First-principles data

SeSi2 (space group #59), neutral Se vacancy by r²SCAN with the RPA's correction -> energy of a vacancy of Se with the RPA's correction 2.47 eV